First-principles data

Compound & Method & Remark & Total dielectric constant (electronic + ionic) \\
\hline
amorphous Ge14Se56Te30 & DFT-r2SCAN & a learned potential made the glass & 14.950 \\